Calculated properties

ordered Mo<sub>0.75</sub>W<sub>0.25</sub>O<sub>3</sub> (Cm, no. 8)
functional: r²SCAN+rVV10
mean distance from Mo to its 4 nearest neighbours: 1.830 Å
mean distance from W to its 4 nearest neighbours: 1.843 Å